Computed values

ordered MgSe0.4Te0.6 [C2/m] was studied in r²SCAN (remark: doubtful), where its electron effective mass equals 0.26 electron masses.
Within PBE+D3(BJ), ordered ZnS0.4Se0.6 [I-4m2] ((100) biaxial strain, ε = +1.5%) is found to have an electron effective mass of 0.12 electron masses.